Computed values

According to PET-OMat-S (machine-learned potential), TiCo4Ge3 [I4/mmm] (-1.2% biaxial strain in the (001) plane) has an energy relative to the unstrained cell of 0.690 meV/atom and a mean in-plane stress, positive in tension of -0.574 GPa.